Calculated properties

compound	system	theory	Bader charge of Zn (one atom 4.8 Å from the defect's centre) [e]
zinc oxide	Al_Zn-V_Zn pair, charge -1	DFT-r2SCAN	1.27